Calculated properties

Formula  Space group  Functional  Magnetic moment [μB per atom]
tetragonal BiF₈LiZr  I4̄  DFT-r2SCAN  0.0